Calculated properties

* VMo$_4$ in R$\bar{3}$m: DFT (PBEsol) D(E) averaged from about 0.2 eV below to about 0.2 eV above E$_F$ 0.535 states/eV per atom, shear modulus (VRH average) 117.5 GPa, Hill-averaged Young's modulus 307.2 GPa, elastic modulus C$_{11}$ 413.7 GPa, elastic modulus C$_{12}$ 183.3 GPa, elastic modulus C$_{13}$ 201.6 GPa
* CoNi$_5$ in P$\bar{6}$2m: DFT (r2SCAN) D(E) averaged from about 0.2 eV below to about 0.2 eV above E$_F$ 1.317 states/eV per atom, spin polarization ratio near the Fermi energy -77.87 %, shear modulus (VRH average) 90.47 GPa, Hill-averaged Young's modulus 239.3 GPa, elastic modulus C$_{11}$ 369.4 GPa, elastic modulus C$_{12}$ 170.8 GPa
* Rh$_3$In$_2$S$_2$ shandite: DFT (r2SCAN) D(E) averaged from about 0.2 eV below to about 0.2 eV above E$_F$ 0.433 states/eV per atom
* Ti$_2$Ag$_3$ in C2/m: DFT (r2SCAN) (remark: doubtful: two programs disagree under PBEsol) D(E) averaged from about 0.2 eV below to about 0.2 eV above E$_F$ 0.672 states/eV per atom, largest local spin magnetic moment μ$_{spin}$ 1.391 μ_B
* Y$_3$InN in Pm$\bar{3}$m: DFT-LDA D(E) averaged from about 0.2 eV below to about 0.2 eV above E$_F$ 0.362 states/eV per atom
* ZrMoSi$_2$ in Pmm2: DFT (r2SCAN) D(E) averaged from about 0.2 eV below to about 0.2 eV above E$_F$ 0.452 states/eV per atom, average v$_F$ 5.524 10⁵ m/s, direction-averaged ω$_p$ 5.019 eV, orientation-averaged ρλ product 12.59 10⁻¹⁶ Ω m²
* ScZrNi$_4$Ga$_2$ in P$\bar{6}$m2, cell parameters taken from LaZrNi$_4$Ga$_2$: DFT-LDA D(E) averaged from about 0.2 eV below to about 0.2 eV above E$_F$ 0.692 states/eV per atom
* Au$_2$CrO$_2$ in P$\bar{3}$m1, biaxial ε$_∥$ = +0.5%, (0001) plane: DFT (r2SCAN) (remark: doubtful) D(E) averaged from about 0.2 eV below to about 0.2 eV above E$_F$ 0.358 states/eV per atom
* MgInAl in Imma: DFT (r2SCAN) (remark: doubtful) D(E) averaged from about 0.2 eV below to about 0.2 eV above E$_F$ 0.373 states/eV per atom
* Zr$_4$PtCu in I422: DFT-LDA D(E) averaged from about 0.2 eV below to about 0.2 eV above E$_F$ 1.005 states/eV per atom
* CoPtSi2 in Pmn21: AM05 D(E) averaged from about 0.2 eV below to about 0.2 eV above E$_F$ 0.215 states/eV per atom
* Zr$_3$Cu$_2$ in I4/mmm: mBEEF D(E) averaged from about 0.2 eV below to about 0.2 eV above E$_F$ 0.753 states/eV per atom
* TaTiRu$_3$ in Cmcm: r2SCAN+SOC D(E) averaged from about 0.2 eV below to about 0.2 eV above E$_F$ 0.411 states/eV per atom
* Cd$_2$SnPbGe$_2$P$_2$As$_2$ in P1, biaxial ε$_∥$ = +1.6%, (100) plane: DFT (PBEsol) D(E) averaged from about 0.2 eV below to about 0.2 eV above E$_F$ 0.146 states/eV per atom, E(ε) − E(0) 3.176 meV atom⁻¹, average in-plane stress (tensile positive) 1.275 GPa
* V$_4$GaGe in P4/mmm, biaxial ε$_∥$ = -2%, (001) plane: mBEEF D(E) averaged from about 0.2 eV below to about 0.2 eV above E$_F$ 0.658 states/eV per atom, E(ε) − E(0) 13.93 meV atom⁻¹, average in-plane stress (tensile positive) -9.148 GPa
* Ca$_2$CuGa in Fm$\bar{3}$m: vdW-DF3-opt1 D(E) averaged from about 0.2 eV below to about 0.2 eV above E$_F$ 0.641 states/eV per atom, average v$_F$ 5.750 10⁵ m/s
* TiOsTl$_2$ in F$\bar{4}$3m: vdW-DF-C09 D(E) averaged from about 0.2 eV below to about 0.2 eV above E$_F$ 0.812 states/eV per atom, average v$_F$ 2.888 10⁵ m/s
* L12 NbRu3 in Pm-3m, +2% uniaxial strain along [001]: hybrid DFT (HSE06) D(E) averaged from about 0.2 eV below to about 0.2 eV above E$_F$ 0.899 states/eV per atom, average v$_F$ 5.906 10⁵ m/s, E(ε) − E(0) 4.711 meV atom⁻¹, uniaxial tensile stress (negative in compression) 5.154 GPa
* Nb3VC2N2 in R-3m: hybrid DFT (HSE06) D(E) averaged from about 0.2 eV below to about 0.2 eV above E$_F$ 0.403 states/eV per atom
* MgPtPdSi in Pmmm: SCAN D(E) averaged from about 0.2 eV below to about 0.2 eV above E$_F$ 0.383 states/eV per atom, average v$_F$ 7.241 10⁵ m/s
* L12 TiPd$_3$, biaxial ε$_∥$ = -1.5%, (111) plane: DFT (PBEsol) (remark: doubtful: the average over energy may be far from the value at the Fermi level itself, and can even change the other way) D(E) averaged from about 0.2 eV below to about 0.2 eV above E$_F$ 0.524 states/eV per atom
* TaNi$_2$B$_2$ in I4/mmm: PBEsol+SOC D(E) averaged from about 0.2 eV below to about 0.2 eV above E$_F$ 0.567 states/eV per atom
* LaCuAgGe$_2$ in I$\bar{4}$m2: DFT (r2SCAN) D(E) averaged from about 0.2 eV below to about 0.2 eV above E$_F$ 0.258 states/eV per atom, direction-averaged ω$_p$ 4.462 eV, intraband plasma frequency ω$_p$ (E ∥ ab) 4.532 eV, Drude plasma frequency for light polarized along c 4.318 eV, orientation-averaged ρλ product 18.70 10⁻¹⁶ Ω m², ρ$_{0λ}$ within the basal plane 19.37 10⁻¹⁶ Ω m²
* VSi in Pnma, cell parameters taken from TiSi: DFT-LDA D(E) averaged from about 0.2 eV below to about 0.2 eV above E$_F$ 0.988 states/eV per atom
* Sc2IrPd in P4/mmm: optB88-vdW D(E) averaged from about 0.2 eV below to about 0.2 eV above E$_F$ 0.546 states/eV per atom, average v$_F$ 5.005 10⁵ m/s
* HfPtPdCu in I$\bar{4}$m2, biaxial ε$_∥$ = +2.4%, (001) plane: rMS-RPBEl D(E) averaged from about 0.2 eV below to about 0.2 eV above E$_F$ 0.368 states/eV per atom, average v$_F$ 5.608 10⁵ m/s, average in-plane stress (tensile positive) 5.036 GPa
* tricopper antimonide in I4/mmm, cell parameters taken from Ni$_3$Sb: DFT (PBEsol) D(E) averaged from about 0.2 eV below to about 0.2 eV above E$_F$ 0.347 states/eV per atom, average v$_F$ 8.503 10⁵ m/s, direction-averaged ω$_p$ 8.126 eV, intraband plasma frequency ω$_p$ (E ∥ ab) 8.135 eV, Drude plasma frequency for light polarized along c 8.106 eV, orientation-averaged ρλ product 7.323 10⁻¹⁶ Ω m²
* Pb$_2$HgSeTe$_2$ in Imm2: r2SCAN-L D(E) averaged from about 0.2 eV below to about 0.2 eV above E$_F$ 0.315 states/eV per atom
* VCrNi$_8$ in P4/m, biaxial ε$_∥$ = +2.4%, (001) plane: optB88-vdW D(E) averaged from about 0.2 eV below to about 0.2 eV above E$_F$ 1.320 states/eV per atom, E(ε) − E(0) 9.078 meV atom⁻¹, average in-plane stress (tensile positive) 4.983 GPa
* PdAl$_2$ in Fm$\bar{3}$m, biaxial ε$_∥$ = +3.6%, (001) plane: hybrid DFT (HSE06) D(E) averaged from about 0.2 eV below to about 0.2 eV above E$_F$ 0.338 states/eV per atom, average v$_F$ 12.00 10⁵ m/s, E(ε) − E(0) 20.00 meV atom⁻¹, average in-plane stress (tensile positive) 5.122 GPa
* L12 TiIr$_3$, biaxial ε$_∥$ = +1%, (111) plane: WC D(E) averaged from about 0.2 eV below to about 0.2 eV above E$_F$ 0.705 states/eV per atom, average v$_F$ 4.705 10⁵ m/s
* TiPd$_7$ in Fm$\bar{3}$m, biaxially strained by +3% in the (001) plane, cell otherwise fixed: HISS D(E) averaged from about 0.2 eV below to about 0.2 eV above E$_F$ 0.491 states/eV per atom, E(ε) − E(0) 30.44 meV atom⁻¹, average in-plane stress (tensile positive) 10.09 GPa